Simulation summary

Task: estimate the r2SCAN+rVV10 result for Hf(HPO$_3$)$_2$ (No. 164).
Answer: mean Bader charge (Hf) 2.87 e, mean Bader charge (H) -0.57 e, mean Bader charge (P) 3.70 e and mean Bader charge (O) -1.52 e

Task: estimate the r2SCAN result for lanthanum gallium carbide (LaGaC) (No. 12).
Answer: mean Bader charge (La) 1.64 e, mean Bader charge (Ga) -0.66 e and mean Bader charge (C) -0.99 e